According to r2SCAN+rVV10, an N atom (bonded to 2 C and Si) of intact adsorbed SiH(NMe2)3 on hydroxylated m-ZrO2(-111) at a bridging OH coverage of 4.5 nm⁻² (adsorbate coverage of 0.75 per nm²) (remark: a bond of the surface opens) has a N–C bond length of 1.45 Å, a N–Si bond length of 1.72 Å and a vertical distance above the highest heavy atom of the adsorbate-free surface of 3.5 Å.